{"formula": "face-centered cubic Ag(110) grown on hexagonal In2Se3(10-10)", "xc": "r2SCAN+rVV10", "remark": "this method failed a lab check: work of separation", "work of separation [J/m²]": 1.11}
{"formula": "R-3m CuAlO2(01-12) on Cmc21 Cs2Se3(010)", "xc": "r2SCAN+rVV10", "work of separation [J/m²]": 0.484, "shortest distance across [Å]": 2.67, "interface dipole [eV]": 2.71}
{"formula": "Fm-3m Ir(111) on F-43m CdS(111)A", "xc": "r2SCAN+rVV10", "remark": "this method failed a lab check: work of separation", "work of separation [J/m²]": 2.04}
{"formula": "cubic Mg2Ge(110) grown on cubic AlSb(110)", "xc": "r2SCAN+rVV10", "work of separation [J/m²]": 1.59, "shortest distance across [Å]": 2.51, "interface dipole [eV]": -0.582}